SrAu2GaSn [I-4m2] was studied in DFT-r2SCAN, where its unscreened plasma energy of the conduction electrons equals 5.88 eV, its lowest of the three principal unscreened plasma energies equals 4.70 eV, its lowest-energy plasmon equals 12.33 eV, its LSPR quality factor −ε′/ε″ (λ = 633 nm) equals 1.1, its solar absorptance of an opaque sample equals 32 % and its VLT (10 nm film) equals 37 %. LaRh6Ga12 [R-3m] was studied in DFT-r2SCAN, where its unscreened plasma energy of the conduction electrons equals 3.08 eV, its lowest of the three principal unscreened plasma energies equals 2.74 eV, its lowest-energy plasmon equals 15.41 eV, its solar absorptance of an opaque sample equals 44 %, its VLT (10 nm film) equals 25 % and its width of the hyperbolic frequency range equals 0.00 eV.